polar orthorhombic HfO₂ (space group Pca2₁) ((011) film at -2% biaxial strain, uniform polarization reversal with oxygen crossing the cation planes, through Pbcm) was studied in DFT-PBEsol (remark: not checked against measurements), where its switching barrier equals 165.5 meV per formula unit and its spontaneous polarization (half the charge switched along c) equals 66.2 μC/cm².
One impact of a neutral 25 eV Ar atom on NH₂- and NH-terminated a-Si₃N₄ (rearranged structure) (incident along the normal, aimed at a point 0.1 Å from the middle of the widest gap between the top atoms, on a line that passes 1.87 Å from H 2.1 Å below the top and 0.54 Å from N 3.1 Å below the top, slab at 0 K, depths below the host's highest atom, negative above it) was studied in r2SCAN molecular dynamics (remark: the total energy wasn't well conserved; one trajectory, not a mean; a learned potential made the glass), where its gain in potential energy (at 40.5 fs) equals 12.09 eV, its gain in potential energy (at 56.4 fs) equals 16.59 eV, its gain in potential energy (at 134.4 fs) equals 11.62 eV, its gain in potential energy (at 194.3 fs) equals 9.20 eV, its gain in potential energy (at 239.2 fs) equals 7.95 eV and its gain in potential energy (at 298.7 fs) equals 6.44 eV.
An In atom (bonded to 5 O at 2.02 to 2.57 Å) in InGaZnO₄ in a low-density amorphous state at 5.24 g/cm³ (defect-free, quenched sample 1) was studied in HSE06 on r2SCAN geometries (remark: such values missed their lab check, which had only other elements; a learned potential made the glass), where its quadrupole coupling C_Q of ¹¹⁵In equals 276 MHz.
Within HSE06 on r2SCAN geometries, the recoil ejection of Br from the surface of Br-modified H-Si(111) (originally one H on each top Si, 5.2 Br/nm² in place of H) (kick along the outward normal to the Br atom, which has 1 Br-Si bond to the surface and is outermost, 1.15 nm² cell at 0 K) (remark: the same calculation in r2SCAN missed its lab check on differences between elements' cohesive energies) is found to have a frozen-atom removal energy (to take neutral Br far away with every atom frozen) of 3.46 eV.
Within RPBE on rescaled r2SCAN geometries, a neutral vacant aluminum site in ruthenium aluminide (RuAl) (Pm-3m) (reconstructed, with one Ru atom moved from its own site to a site of Al, removed Al referred to the pure element) (remark: not checked against measurements) is found to have a formation energy of 3.55 eV.
Substitutional zirconium on the silicon site adjacent to substitutional carbon on the silicon site in alpha-quartz silicon dioxide (charge 0, C1 symmetry, local vibrational mode: the 2nd highest of 5, mainly a stretch of O-C, in a phonon gap) was studied in DFT (r2SCAN) (remark: its lab check passed, but had no case like this; the structure may be metastable in r2SCAN), where its harmonic wavenumber equals 1021 cm-1 and its harmonic wavenumber (¹³C in place of ¹²C at the defect's C) equals 1004 cm-1.
A Ga atom (neighbours O at 1.79, 1.82, 1.89 and 1.90 Å; nearest metal Ga at 2.89 Å; 4.61 Å from the defect) at an O vacancy holding two H (charge +1; as H2; the missing O was bonded to 3 Ga; nearest metals Ga at 1.7 Å, Ga at 2.6 Å, Ga at 2.8 Å, Ga at 2.9 Å and Ga at 3.4 Å) in amorphous Ga-Zn oxide (Ga:Zn = 5:1) was studied in LAK on r2SCAN geometries (remark: a learned potential made the glass; this form is never the stable one in HSE06), where its net s spin on the atom (in its PAW sphere) equals 0.001 electrons, its net p spin on the atom (in its PAW sphere) equals 0.001 electrons and its net d spin on the atom (in its PAW sphere) equals 0.000 electrons.
An In atom (bonded to 4 O; 3.03 Å from the defect) at interstitial H (charge -1; as H on metal; nearest metals In at 1.7 Å, In at 2.0 Å, In at 3.0 Å, In at 3.1 Å and In at 3.1 Å) in amorphous In2O3 was studied in DFT (r2SCAN) (remark: such values missed their lab check, which had only other elements; a learned potential made the glass; usually not the lowest form at this charge; includes a lasting rearrangement of the glass), where its quadrupole coupling C_Q of ¹¹⁵In equals -159 MHz and its field-gradient asymmetry η equals 0.23.
Within scalar-relativistic r2SCAN, an isolated pair of neutral I and Tl atoms (lowest electronic state found) is found to have a highest occupied orbital energy (0.4 Å apart) of -4.69 eV, a highest occupied orbital energy (0.45 Å apart) of -4.40 eV, a highest occupied orbital energy (0.5 Å apart) of -4.07 eV, a highest occupied orbital energy (0.6 Å apart) of -4.04 eV, a highest occupied orbital energy (0.7 Å apart) of -2.23 eV and a highest occupied orbital energy (0.8 Å apart) of -2.66 eV.
one added water molecule (whole or as two hydroxyls) in amorphous In-Zn oxide (In:Zn = 1:3) (at a site beside a void where it rests at charge 0 as two hydroxyls, with O bonded to Zn at 1.95 Å, Zn at 2.09 Å, Zn at 2.13 Å, and O bonded to Zn at 2.01 Å, In at 2.19 Å, Zn at 2.46 Å, Fermi level at the conduction band minimum, against water vapour) was studied in DD-PBE0 (remark: a learned potential made the glass; not checked against measurements, and a related check on crystals missed; without dispersion; one site in one model; includes a lasting rearrangement of the glass), where its formation energy (charge 0) equals -0.57 eV.
the product complex of the gas-phase reaction Si(CH3)3(N(CH3)2) + Si(NH2)(OSiH3)3 → Si(CH3)3(NHSi(OSiH3)3) + HN(CH3)2 (singlet; second reactant: a molecular model of an amino group on oxide; surface modeled: silicon oxynitride) was studied in ωB97X-D3(BJ), where its Si-N distance (bond that the reaction breaks) equals 4.23 Å, its Si-N Mayer bond order (bond that the reaction breaks) equals 0.00, its H-N distance (bond that the reaction breaks) equals 3.51 Å, its H-N Mayer bond order (bond that the reaction breaks) equals 0.00, its Si-N distance (bond that the reaction forms) equals 1.74 Å and its Si-N Mayer bond order (bond that the reaction forms) equals 1.03.
Substitutional fluorine on the oxygen site in alpha-quartz germania (charge 0, spin 1/2, about C1 symmetry, nucleus: O with 2 Ge at 1.73 to 1.78 Å, 1.78 Å from the atom with the most spin) was studied in hybrid DFT (HSE06) (remark: this charge is never the stable one), where its principal ¹⁷O hyperfine value (smallest in size) equals -72.2 MHz, its principal ¹⁷O hyperfine value (middle in size) equals -73.0 MHz, its principal ¹⁷O hyperfine value (largest in size) equals -114 MHz and its core-polarization part of the isotropic ¹⁷O hyperfine coupling equals 9.61 MHz.
the gas-phase reaction Al(CH3CH(CH3)O)(CH3)2 + Si(NH2)4 → Al(NHSi(NH2)3)(CH3)2 + CH3CH(CH3)OH (second reactant: a molecular model of an amino group; surface modeled: silicon nitride) was studied in ωB97M-V//ωB97X-D3(BJ) (remark: not checked against measurements; the saddle lies below the separated products), where its activation enthalpy at 298 K (from separated reactants, singlet path) equals -31.5 kJ/mol.
Within DFT (LDA), Ca-doped monoclinic Hf₀.₅Zr₀.₅O₂ (P21/c) with Ca on 3.12% of cation sites and charge-compensating vacancies on 1.56% of O sites (clamped to the polar phase's (111) plane at +1% biaxial strain, in its own lowest orientation, one quasi-random Zr16Hf15CaO63 cell) (remark: not checked against measurements) is found to have a mean static permittivity (at fixed strain) of 19.3, a static permittivity normal to the film (at fixed strain, with its long axis at about 55° to the film's normal, its twofold axis at about 55° to the film's normal and the normal within its obtuse angle) of 20.5, a mean optical permittivity of 5.27, a lowest principal static permittivity (at fixed strain) of 17.1, a middle principal static permittivity (at fixed strain) of 19.8 and a highest principal static permittivity (at fixed strain) of 21.1.
one N atom replacing one O atom in amorphous In-Ga oxide (In:Ga atomic ratio 1:1) (at an O site originally bonded to Ga at 1.84 Å, Ga at 1.84 Å, In at 2.18 Å) was studied in DFT (r2SCAN) (remark: a learned potential made the glass; not checked against measurements, and a related check on crystals missed; one site in one model; includes a lasting rearrangement of the glass), where its transition level above valence band (+1/-1) equals 1.50 eV.
Within PBE0-D3(BJ)//ωB97X-D3(BJ), the F-loss channel forming SF⁻ in DEA to gaseous SF₂ (remark: not checked against measurements) is found to have a thermochemical threshold energy at 0 K of 1.61 eV.